First-principles data

## Ir(111) (clean), band of the C-C stretch of CH3 bonded to C (2 modes per cell) at the reacting site after the step ZnEt2 → ZnEt* + Et*, 1.0 nm² cell
r2SCAN+rVV10 results
remark: noisy force constants; the product may have lower forms
k∥ (Cartesian, interatomic, along the bond): 18.5 eV/Å²